Computed values

At the HISS level, a Ga DB (3 N back-bonds) with Mg on the Ga site, Si3N4 on polar GaN, near-interface (interface 1 (Si3N4 on Ga-polar GaN(0001)), 0.6 Å into the GaN) (remark: one site in one model; shallow levels aren't counted) shows a stable charge state for EF from EV to EC in GaN of 0.00 e.